Calculated properties

| formula | method | elastic constant C$_{11}$ [GPa] | elastic constant C$_{12}$ [GPa] | elastic constant C$_{44}$ [GPa] |
|---|---|---|---|---|
| zincblende lead telluride | PBE | 26.79 | 23.43 | -4.47 |